DFT results

When GaAs grown at 900 °C (anion share 0.4) with Be at a doping level of 10^15.9 cm⁻³ is calculated with VASP (PBEsol with hybrid band edges), the decimal logarithm of the hole number density per cubic centimetre is 16.08, the decimal logarithm of the compensation charge density in cm⁻³ is 14.15, the log10 concentration at the solubility limit (at./cm³) is 20.05 and the supersaturation of the dopant is -1.67 eV.
When ZnTe, doped with 10^19.33 cm⁻³ As, grown at 1000 °C with anion share 0.42 is calculated with our DFT code (r2SCAN), the decimal logarithm of the hole number density per cubic centimetre is 19.33, the acceptor ionisation energy is 0.0447 eV, the decimal logarithm of the compensation charge density in cm⁻³ is 13.28 and the supersaturation of the dopant is -0.533 eV.
We ran our DFT code (r2SCAN) on as-grown Ge:Ga (Ga concentration 10^19.63 cm⁻³, growth at 600 °C) and found that its decimal logarithm of the hole number density per cubic centimetre is 19.63 and its supersaturation of the dopant is -0.624 eV.
When WS2 grown at 1100 °C (anion share 0.1) with Ta at a doping level of 10^18 cm⁻³ is calculated with VASP (PBEsol with hybrid band edges), the decimal logarithm of the hole number density per cubic centimetre is 16.84, the acceptor ionisation energy is 0.203 eV, the log10 concentration at the solubility limit (at./cm³) is 20.57 and the supersaturation of the dopant is -1.41 eV.
When ZnTe grown at 1000 °C (anion share 1) with P at a doping level of 10^19.5 cm⁻³ is calculated with VASP (PBEsol), the decimal logarithm of the hole number density per cubic centimetre is 19.69, the decimal logarithm of the compensation charge density in cm⁻³ is 15.35 and the supersaturation of the dopant is -0.0445 eV.
We ran VASP (PBEsol with hybrid band edges) on AlSb incorporating 30% GaSb and 10^19.9 zinc atoms per cm³, grown at 575 °C with anion share 0 under a hydrogen pressure of 10^−3 bar and subsequently heat-treated at 350 °C and found that its decimal logarithm of the hole number density per cubic centimetre is 19.81, its acceptor ionisation energy is 0.0267 eV, its decimal logarithm of the compensation charge density in cm⁻³ is 18.7 and its supersaturation of the dopant is 0.210 eV.
We ran HSE (33% exact exchange) defect energies in mass action on ZnSe–ZnTe alloy (33% ZnTe) doped with As to 10^17 cm⁻³ and grown at 800 °C at anion share 0.5 and found that its decimal logarithm of the hole number density per cubic centimetre is 14.37.
When as-grown Si:Ga (Ga concentration 10^19.42 cm⁻³, growth at 1200 °C) is calculated with HSE with exchange set by host (25% Si, 33% Ge), the decimal logarithm of the hole number density per cubic centimetre is 19.42, the decimal logarithm of the compensation charge density in cm⁻³ is 12.51, the log10 concentration at the solubility limit (at./cm³) is 20.06 and the supersaturation of the dopant is -0.333 eV.
We ran VASP (PBEsol) on Cu2O grown at 650 °C (anion share 0) with Mg at a doping level of 10^15 cm⁻³ and found that its decimal logarithm of the hole number density per cubic centimetre is 19.69.
When SnSe grown at 400 °C (anion share 1) with Na at a doping level of 10^19.58 cm⁻³ is calculated with VASP (PBEsol with hybrid band edges), the decimal logarithm of the hole number density per cubic centimetre is 19.58, the decimal logarithm of the compensation charge density in cm⁻³ is 14.5, the log10 concentration at the solubility limit (at./cm³) is 19.78 and the supersaturation of the dopant is -0.0624 eV.
We ran VASP (PBEsol) on ZnTe grown at 450 °C (anion share 0.35) with P at a doping level of 10^17.65 cm⁻³ and found that its decimal logarithm of the hole number density per cubic centimetre is 17.56, its acceptor ionisation energy is 0.0447 eV and its supersaturation of the dopant is -0.463 eV.
When WS2–WSe2 alloy (34% WSe2) doped with Nb to 10^20.55 cm⁻³ and grown at 1100 °C at anion share 0.72 is calculated with HSE06 defect energies in mass action, the decimal logarithm of the hole number density per cubic centimetre is 20.55, the log10 concentration at the solubility limit (at./cm³) is 20.77 and the supersaturation of the dopant is -0.149 eV.